Q: What does HSE06 ΔSCF on r²SCAN+rVV10 geometries give for a Si atom (bonded to H and 3 Cl, and to N of the surface) of intact adsorbed SiHCl3 on Si(100)-2×1 surface saturated with H–Si–Si–NH2 dimers, all oriented the same way within a row (areal coverage of 0.85 per square nanometer) (remark: not checked against measurements)?
A: The Si 2p3/2 core-level binding energy shift ΔE_B referenced to Si coordinated by H and 3 Cl in the free SiHCl3 molecule is -2.82 eV.

Q: What does PBEsol ΔSCF on r²SCAN+rVV10 geometries give for a Si atom (bonded to H and 3 N) of intact adsorbed SiH(NMe2)3 on pristine Ru(0001) (areal coverage of 0.99 per square nanometer) (remark: not checked against measurements; at best metastable, as a reacted form is lower)?
A: The core-level Si 2p3/2 binding-energy shift (relative to Si bonded to H and 3 N in gaseous SiH(NMe2)3, after adding the adsorbate-free surface's work function) is 1.12 eV.

Q: What does PBEsol ΔSCF on r²SCAN+rVV10 geometries give for a Si atom (in C4H11NSi; bonded to N and 2 C, and to O of the surface) of the adsorbed product of the step O-SiMe2(NMe2)* + H → O-SiMe2(NMeCH2)* + H2 (earlier: SiMe2(NMe2)2 binds at O-H and loses NMe2 as HNMe2) on SiO2(101) (α-cristobalite, single SiOH: 4.9 nm⁻²) (areal coverage of 0.61 per square nanometer) (remark: not checked against measurements; the product may have lower forms)?
A: The Si 2p3/2 XPS peak shift in binding energy, referenced to the Si site bonded to 2 N and 2 C in SiMe2(NMe2)2 gas is 1.06 eV.

Q: What does RPBE ΔSCF on r²SCAN+rVV10 geometries give for a Si atom (in C3H7Cl2Si; bonded to C and 2 Cl, and to O of the surface) of reacted Si(nPr)Cl3 (split into C3H7Cl2Si (on O) and Cl (on Mo)) on Mo(110)-(2×1) with 0.5 ML of O in threefold hollow sites (areal coverage of 0.89 per square nanometer) (remark: not checked against measurements; other products may be lower)?
A: The core-level Si 2p3/2 binding-energy shift (relative to Si bonded to C and 3 Cl in gaseous Si(nPr)Cl3, after adding the adsorbate-free surface's work function) is -1.30 eV.

Q: What does HSE06 ΔSCF on r²SCAN+rVV10 geometries give for a Si atom (in a molecule with no bond to the surface; bonded to N and 3 C; one of 2 alike) of intact adsorbed SiMe3(NHSiMe3) on InGaZnO4 (amorphous, 6.9 surface OH per nm²) (areal coverage of 0.86 per square nanometer) (remark: not checked against measurements; one small patch, and a learned potential made the glass; the surface is metastable, as it has a lower form)?
A: The core-level Si 2p3/2 binding-energy shift (relative to Si bonded to N and 3 C in gaseous SiMe3(NHSiMe3)) is -0.42 eV.

Q: What does HSE06 ΔSCF on r²SCAN+rVV10 geometries give for a Si atom (in C5H13O2Si; bonded to 2 O and C, and to N of the surface) of the adsorbed product of the step N-H* + Si(nPr)(OMe)3 → N-Si(nPr)(OMe)2* + MeOH on β-Si3N4 (0001) with surface densities of 6.0 nm⁻² for NH2 and 6.0 nm⁻² for NH (areal coverage of 0.67 per square nanometer) (remark: not checked against measurements; the product may have lower forms)?
A: The core-level Si 2p3/2 binding-energy shift (relative to Si bonded to 3 O and C in gaseous Si(nPr)(OMe)3) is -1.56 eV.

Task: estimate the PBEsol ΔSCF on r²SCAN+rVV10 geometries result for a Si atom (in Cl2Si; bonded to 2 Cl, and to 3 Rh of the surface; one of 2 alike) of reacted Si2Cl6 (split into 2 × Cl2Si (on Rh) and 2 × Cl (on Rh)) on bare Rh(111) (coverage 1.01 per nm²) (remark: not checked against measurements; other products may be lower).
Answer: Si 2p3/2 core-level shift (CLS) referenced to Si with 3 Cl and one Si as neighbors in the free Si2Cl6 molecule, with the surface's pre-adsorption work function added -3.18 eV

Q: What does PBEsol ΔSCF on r²SCAN+rVV10 geometries give for a Si atom (in C3H9Si; bonded to 3 C, and to Pt of the surface) of the adsorbed product of the step SiMe3(NMe2) → SiMe3* + NMe2* on bare Pt(111) (coverage 0.94 per nm²) (remark: not checked against measurements; the program warned about the relaxation's electronic state; the product may have lower forms)?
A: The core-level Si 2p3/2 binding-energy shift (relative to Si bonded to N and 3 C in gaseous SiMe3(NMe2), after adding the adsorbate-free surface's work function) is -0.79 eV.

Q: What does PBEsol ΔSCF on r²SCAN+rVV10 geometries give for a Si atom (in H9NSi3; bonded to 2 H and N, and to O of the surface) of reacted trisilylamine (rearranged) on bare, unpassivated (100) MgO (areal coverage of 0.71 per square nanometer) (remark: not checked against measurements; other products may be lower)?
A: The Si 2p3/2 core-electron binding energy shift (ΔCEBE) relative to Si attached to 3 H and N in an isolated SiH3(NSi2H6) molecule is -1.51 eV.

Task: estimate the RPBE ΔSCF on r²SCAN+rVV10 geometries result for a Si atom (bonded to 4 F, and to Ni of the surface) of intact adsorbed SiF4 on bare, unpassivated (110) NiAl (areal coverage of 1.08 per square nanometer) (remark: not checked against measurements; partly dissociated, with a bond stretched by over 18%).
Answer: ΔBE(Si 2p3/2) vs. Si bonded to 4 F in gas-phase SiF4, after adding the work function Φ of the adsorbate-free surface -4.92 eV

Q: What does RPBE ΔSCF on r²SCAN+rVV10 geometries give for a Si atom (in CH3Cl2Si; bonded to C and 2 Cl, and to Si of the surface) of reacted SiMeCl3 (split into CH3Cl2Si (on Ni and Si) and Cl (on Si)) on bare NiSi(010), in the setting Pnma, whose b is the shortest axis (coverage 0.89 per nm²) (remark: not checked against measurements; the thin slab distorts; the surface is metastable, as it has a lower form; other products may be lower)?
A: The core-level Si 2p3/2 binding-energy shift (relative to Si bonded to C and 3 Cl in gaseous SiMeCl3, after adding the adsorbate-free surface's work function) is -3.09 eV.

Q: What does r²SCAN ΔSCF on r²SCAN+rVV10 geometries give for a Si atom (bonded to 3 C and Cl) of intact adsorbed SiMe3Cl on bare Co(0001) (coverage 1.19 per nm²) (remark: not checked against measurements; at best metastable, as a reacted form is lower; the hole is probably overscreened in this small cell)?
A: The Si 2p3/2 XPS chemical shift vs. Si bonded to 3 C and Cl in TMCS vapor with the work function of the adsorbate-free surface added is -0.65 eV and the final-state (screening) part of the Si 2p3/2 shift (relative to Si bonded to 3 C and Cl in gaseous SiMe3Cl, after adding the adsorbate-free surface's work function) is -1.88 eV.

Q: What does r²SCAN ΔSCF on r²SCAN+rVV10 geometries give for a Si atom (in C3H9Si; bonded to 3 C, and to N of the surface) of reacted SiMe3Cl (split into C3H9Si (on N) and Cl (on Hf)) on aminated m-HfO2(001) surface with bridging NH2 and bridging OH coverages of 3.8 and 3.8 nm⁻², respectively (areal coverage of 0.95 per square nanometer) (remark: not checked against measurements; the surface is metastable, as it has a lower form; other products may be lower)?
A: The shift of the silicon 2p3/2 binding energy from that of silicon bonded to 3 C and one Cl in trimethylsilyl chloride vapour is -1.40 eV, the initial-state part of the Si 2p3/2 shift (relative to Si bonded to 3 C and Cl in gaseous SiMe3Cl) is -0.42 eV and the final-state (screening) part of the Si 2p3/2 shift (relative to Si bonded to 3 C and Cl in gaseous SiMe3Cl) is -0.98 eV.

Task: estimate the PBEsol ΔSCF on r²SCAN+rVV10 geometries result for a Si atom (bonded to C and 3 Cl, and to O of the surface) of intact adsorbed SiMeCl3 on Al2O3 (amorphous, 7.2 surface OH per nm²) (areal coverage of 0.90 per square nanometer) (remark: not checked against measurements; one small patch, and a learned potential made the glass; the surface is metastable, as it has a lower form; at best metastable, as a reacted form is lower; a bond of the surface opens).
Answer: core-level Si 2p3/2 binding-energy shift (relative to Si bonded to C and 3 Cl in gaseous SiMeCl3) -1.42 eV

Q: What does RPBE ΔSCF on r²SCAN+rVV10 geometries give for a Si atom (in C2H6Si; bonded to 2 C, and to 3 W of the surface) of the adsorbed product of the step SiMe3* → SiMe2* + Me* (earlier: SiMe3(NMe2) dissociates at its bond to NMe2) on pristine W(110) (areal coverage of 0.88 per square nanometer) (remark: not checked against measurements; the product may have lower forms)?
A: The core-level Si 2p3/2 binding-energy shift (relative to Si bonded to N and 3 C in gaseous SiMe3(NMe2), after adding the adsorbate-free surface's work function) is -1.70 eV.

Task: estimate the HSE06 ΔSCF on r²SCAN+rVV10 geometries result for a Si atom (in C3H9Si; bonded to 3 C, and to O of the surface) of the adsorbed product of the step O-H* + SiMe3(NMe2) → O-SiMe3* + HNMe2 on GaN(0001) with three OH and one H2O per four outermost Ga atoms, one on each (areal coverage of 0.95 per square nanometer) (remark: not checked against measurements; the slab has an unscreened polarization field; the surface is metastable, as it has a lower form; the product may have lower forms).
Answer: Si 2p3/2 core-electron binding energy shift (ΔCEBE) from Si attached to N and 3 C in an isolated Me3SiNMe2 molecule -0.55 eV

Task: estimate the PBEsol ΔSCF on r²SCAN+rVV10 geometries result for a Si atom (bonded to 3 C and Cl) of intact adsorbed SiMe3Cl on pristine Cu(111) (areal coverage of 1.14 per square nanometer) (remark: not checked against measurements; the hole is probably overscreened in this small cell).
Answer: Si 2p3/2 XPS chemical shift vs. Si bonded to 3 C and Cl in TMCS vapor with the work function of the adsorbate-free surface added -0.66 eV

Q: What does r²SCAN ΔSCF on r²SCAN+rVV10 geometries give for a Si atom (in C3H9Si; bonded to 3 C, and to O of the surface) of the adsorbed product of the step SiMe3(NMe2) → SiMe3* + NMe2* on beta-Ga2O3 (010) (clean surface) (areal coverage of 0.73 per square nanometer) (remark: not checked against measurements; the surface is metastable, as it has a lower form; the product may have lower forms)?
A: The Si 2p3/2 core-electron binding energy shift (ΔCEBE) from Si attached to N and 3 C in an isolated Me3SiNMe2 molecule is 1.06 eV, the initial-state part of the Si 2p3/2 shift (relative to Si bonded to N and 3 C in gaseous SiMe3(NMe2)) is 2.02 eV and the final-state (screening) part of the Si 2p3/2 shift (relative to Si bonded to N and 3 C in gaseous SiMe3(NMe2)) is -0.96 eV.

Q: What does r²SCAN ΔSCF on r²SCAN+rVV10 geometries give for a Si atom (bonded to N and 3 C) of intact adsorbed SiMe3(NMe2) on bare (100)-oriented germanium surface with asymmetric dimers in a primitive (2×2) pattern (areal coverage of 0.78 per square nanometer) (remark: not checked against measurements)?
A: The Si 2p3/2 core-electron binding energy shift (ΔCEBE) from Si attached to N and 3 C in an isolated Me3SiNMe2 molecule is 0.44 eV, the initial-state part of the Si 2p3/2 shift (relative to Si bonded to N and 3 C in gaseous SiMe3(NMe2)) is 1.87 eV and the final-state (screening) part of the Si 2p3/2 shift (relative to Si bonded to N and 3 C in gaseous SiMe3(NMe2)) is -1.43 eV.

Q: What does PBEsol ΔSCF on r²SCAN+rVV10 geometries give for a Si atom (in F3Si; bonded to 3 F, and to Co of the surface) of reacted SiF4 (split into F3Si (on Co) and F (on Si)) on bare CoSi2(111), ending in a Si-Co-Si trilayer (coverage 0.91 per nm²) (remark: not checked against measurements; other products may be lower)?
A: The ΔBE(Si 2p3/2) vs. Si bonded to 4 F in gas-phase SiF4, after adding the work function Φ of the adsorbate-free surface is -5.00 eV.

Task: estimate the RPBE ΔSCF on r²SCAN+rVV10 geometries result for a Si atom (bonded to 2 H and 2 Cl, and to N of the surface) of intact adsorbed SiH2Cl2 on bare, unpassivated (100) TiN (areal coverage of 0.86 per square nanometer) (remark: not checked against measurements; at best metastable, as a reacted form is lower).
Answer: Si 2p3/2 XPS chemical shift vs. Si bonded to 2 H and 2 Cl in SiH2Cl2 vapor with the adsorbate-free surface's work function added -4.29 eV

Q: What does RPBE ΔSCF on r²SCAN+rVV10 geometries give for a Si atom (bonded to H and 3 Cl) of intact adsorbed SiHCl3 on clean C54-TiSi2(001) (areal coverage of 0.64 per square nanometer) (remark: not checked against measurements; the thin slab distorts; the surface is metastable, as it has a lower form; at best metastable, as a reacted form is lower)?
A: The Si 2p3/2 core-electron binding energy shift (ΔCEBE) relative to Si attached to H and 3 Cl in an isolated SiHCl3 molecule, after adding the adsorbate-free slab's work function is -2.69 eV.